Computed values

wurtzite GaN containing 25 at.% scandium relative to total cations, (0001) film, 0% biaxial strain, one Ga36Sc12N48 SQS, lowest-barrier unconstrained switching path found, 48 f.u.
functional: DFT-PBEsol
remark: not checked against measurements
ferroelectric switching barrier: 90.2 meV per formula unit

bare Cu(111), ordered monolayer of the phosphonic acid C8H19O3P (R-PO(OH)2 → RPO3H* + ½ H2, R = octyl), 3.64 molecules per nm², 1 per cell
functional: r2SCAN+rVV10 on rev-vdW-DF2 geometries
remark: this kind of calculation missed its lab check; such changes were mostly too negative
ΔΦ: -1.02 eV

the aqueous cleavage of the Si-O bond of Si(OH)3-OPO(OH)2 (a cluster model of phosphosilicate glass) by water, 3 further explicit waters, in pure water, associative path
functional: ωB97M-V/C-PCM//B3LYP-D4
remark: this method missed its lab check; in ωB97M-V/SMD it lies below a neighboring minimum, so is no barrier from that side
activation free energy from the separated reactants to the first transition state (Si–O bond formation) at 25 °C: 9.6 kJ mol⁻¹

amorphous phase of InGaZnO4 (3 K/ps quench), O atom (bonded to 1 In and 3 Ga; 2.95 Å from the defect) at interstitial H (charge -1; as H on metal; nearest metals Ga at 1.6 Å, In at 2.1 Å, Zn at 2.6 Å, Zn at 3.2 Å and Zn at 3.3 Å)
functional: HSE06 on r2SCAN geometries
remark: such values missed their lab check; a learned potential made the glass; usually not the lowest form at this charge; includes a lasting rearrangement of the glass
C_Q(¹⁷O): -3.60 MHz

hydrogen interstitial close to the amorphous Al2O3/amorphous In3GaZn2O8 interface, z = 5.8 Å into a-Al2O3 (z = 0 at interface 1), nearest bonded atoms 1 O at q = +1 and 2 Al at q = -1
functional: HISS
remark: one site in one model; shallow levels aren't counted; its depth differs with its charge
q for E_VBM ≤ E_F ≤ E_CBM in a-In3GaZn2O8: 1 e

monoclinic hafnium oxide, C_O–V_O, charge +1, spin 1/2, on the O site with 4 Hf at a mean 2.20 Å and the O site with 3 Hf at a mean 2.08 Å, about C1 symmetry, nucleus: O with 3 Hf at 2.01 to 2.17 Å, 3.03 Å from the atom with the most spin
functional: hybrid DFT (HSE06)
remark: this charge is never the stable one
spin-up minus spin-down p occupation in the atom's PAW sphere: 0.017 electrons

Ag (silver) (space group Fm-3m, no. 225), Ag-site W at the (111) ISF
functional: DFT (r2SCAN)
remark: this method missed its lab check
Δγ per 1% of sites (dilute random solution estimate): 2.6 mJ/m²

amorphous phosphosilicate with a 1:8 phosphorus-to-silicon atom ratio (represented by Si32P4O74), one triplet O2 molecule, at one cell's bottleneck, in a ring of 9 Si, 1 P and 10 O atoms, centred 1.44 Å from the nearest atom of the undisturbed glass, closest contact O to O 2.55 Å, at the transition state
functional: r2SCAN+rVV10
remark: the glass is a bond-switching model; the search can miss sites where the gas takes an electron or reacts
atoms-in-molecules (AIM) net molecular charge: -0.04 e
retained fraction of the free molecule's spin moment, m/m_free: 0.98
internuclear distance of the molecule's bond: 1.222 Å
maximum atomic displacement of the glass: 1.71 Å
glass-network distortion energy ΔE_dist: 0.51 eV

aluminum-doped Hf0.5Zr0.5O2 in the polar Pca2_1 phase, Al on 6.25% of cation sites with compensating V_O on 1.56% of O sites, (001) film, 0% biaxial strain, one Hf15Zr15Al2O63 SQS
functional: DFT-PBEsol
remark: not checked against measurements
lattice constant a: 5.230 Å
lattice constant b: 5.014 Å
c lattice parameter: 5.045 Å

In-Ga-Zn oxide (amorphous, 1:2:1 metal atomic ratio), O atom (bonded to 1 In, 1 Ga and 1 Zn; 3.72 Å from the defect) at an O vacancy (charge +2; the missing O was bonded to 1 In and 2 Ga; nearest metals In at 1.8 Å, Ga at 1.9 Å, Ga at 2.2 Å, Ga at 3.5 Å and Zn at 3.7 Å)
functional: LAK on r2SCAN geometries
remark: such values missed their lab check; a learned potential made the glass; includes a lasting rearrangement of the glass
C_Q(¹⁷O): 4.74 MHz

TiN(111), with a full layer of O in the places of the next N, and H on one O in three, surface Ti atom (bonded to 3 O, and to N of the adsorbate; 0.6 Å above the adsorbate-free surface's top heavy atom) beside intact adsorbed NH2, coverage 1.08 per nm²
functional: PBEsol ΔSCF on r2SCAN+rVV10 geometries
remark: its lab check passed, but had no case like this; an idealized termination; its calibration, in a metal, may not carry over; at best metastable, as a reacted form is lower; a bond of the surface opens
BE(Ti 2p3/2) relative to the Fermi edge with single-line experimental calibration: 455.76 eV

AlN(10-10), with one NH2 on each top Al and one H on each top N, band of the skeletal bend at N bonded to two C and Hf (mixed with the rock of CH3 bonded to C; antisymmetric Hf-N stretch of N bonded to two C and Hf; one mode per cell) at the reacting site after the step N-H* + Hf(NEtMe)4 → N-Hf(NEtMe)3* + HNEtMe, 0.9 nm² cell
functional: rev-vdW-DF2
remark: the product may have lower forms
harm. freq.: 539 cm⁻¹

α-cristobalite SiO2(101) with 4.9 single silanols per nm², reaction O-HfCl3* + NH3 → O-HfCl2(NH2)* + HCl (co-reactant's ligand exchange; following O-H* + HfCl4 → O-HfCl3* + HCl; the grafted Hf is bonded to one O and one OH of the surface), 1.63 nm² cell
functional: rev-vdW-DF2//r2SCAN+rVV10
remark: not checked against measurements
E_ads before reaction (negative = bound): -1.15 eV
net reaction energy including product desorption, from separated reactants to separated products: 0.84 eV
reaction energy at the most stable site found, from separated reactants to separated products: 0.77 eV
reaction energy from separated reactants to adsorbed products, before desorption: 0.52 eV
E_des (product): 0.32 eV

gas-phase dissociative ionization e⁻ + ZrCp(NMe2)3 → ZrCp(NMe2)2⁺ + NMe2 + 2 e⁻
functional: r2SCAN-D4//ωB97X-D3(BJ)
remark: not checked against measurements
E_th (thermochemical, 0 K): 8.56 eV

surface reaction CH3N(CH3)CH2CHN(CH2)CH3_ads → CH3N(CH3)CH2CN(CH2)CH3_ads + H_ads on CoAl(110), Al/Co termination
functional: optB88-vdW//rev-vdW-DF2
remark: the same calculation in rev-vdW-DF2 missed its lab check
intrinsic activation energy of the surface step, from the adsorbed reactant: 0.72 eV

bare W(110), reaction HfCp2Me2 → Hf(C5H5)2Me* + Me* (HfCp2Me2 = bis(cyclopentadienyl)dimethylhafnium), 1.13 nm² cell
functional: r2SCAN+rVV10
remark: not checked against measurements
E(adsorbed products) − E(separated reactants): -3.23 eV

W in place of one Rh atom 1.8 Å below the Rh(100) surface
functional: rev-vdW-DF2
remark: this method missed its lab check on pure metals
E_sub (W replacing Rh, solid W and Rh as references): -1.39 eV
energy change on moving the impurity to this site from an equivalent site 3.7 Å below the surface: -0.50 eV

Ge (germanium) (space group P63/mmc, no. 194), shear displacement of 1/3[-1-123] across the (11-22) slip plane, interplanar spacing 1.28 Å at the slip plane
functional: PBEsol on r2SCAN geometries
remark: not checked against measurements
unstable stacking fault energy γ_usf with relaxation only normal to the slip plane: 1743 mJ/m²

sinoite (disilicon dinitride oxide), V_N defect, charge 0, spin 1/2, about C1 symmetry, nucleus: N with 3 Si at 1.71 to 1.72 Å, 4.67 Å from the atom with the most spin
functional: hybrid DFT (HSE06)
remark: a lower, rearranged state exists; the state is in doubt
spin-up minus spin-down p occupation in the atom's PAW sphere: 0.033 electrons

gaseous Ge(O)H, name: hydridooxogermanium
functional: ωB97M-V without VV10//ωB97X-D3(BJ)
molecular dipole moment: 3.48 D

the aqueous cleavage of the Ge-Sn bond of GeH3-SnH3 (a cluster model of GeSn) by HF, 3 further explicit waters, etchant at 1 mol/L, direct path with no adduct
functional: DLPNO-CCSD(T)/CBS//B3LYP-D4 plus ωB97M-V/SMD solvation
remark: this method missed its lab check
Gibbs free energy barrier at 25 °C (largest rise from the reactants or any preceding minimum): 158.9 kJ mol⁻¹
log10 of the reaction rate per bond in 1/s from the Eyring equation at 25 °C with 1 M etchant: -15.1

ligand-exchange equilibrium [RuO(OH)4] + HF ⇌ [RuO2F(OH)(H2O)] + H2O in water
functional: ωB97M-V/C-PCM//B3LYP-D4 with no outer waters
remark: not checked against measurements, and ωB97M-V/SMD's mean absolute error on binding constants is 8.1 log units
log10(K_eq) at T = 25 °C: -3.4

In-Ga-Zn oxide (amorphous, 2:1:1 metal atomic ratio), O atom (bonded to 2 In and 1 Zn; 3.95 Å from the defect) at an O vacancy holding one H (charge -1; as H on metal; the missing O was bonded to 1 In, 1 Ga and 1 Zn; nearest metals In at 2.2 Å, In at 2.6 Å, Ga at 3.3 Å, Zn at 3.6 Å and Ga at 3.8 Å)
functional: DFT (r2SCAN)
remark: such values missed their lab check; a learned potential made the glass; it may ionize in a larger cell; metals trap two of the electrons, and in HSE06 such forms are almost never as stable as charge +1; includes a lasting rearrangement of the glass
C_Q(¹⁷O): 4.95 MHz
quadrupolar asymmetry parameter η_Q: 0.38

Ca_Al at the 180° (21-30) domain wall in wurtzite AlN, IDB* with kinks 2.5 u.c. apart, migration step = shift of the existing kinks, q = -1, A_wall = 82 Å² per defect
functional: r2SCAN+rVV10
remark: not checked against measurements
barrier to domain-wall motion in the defect-free reference, same wall area: 1.025 eV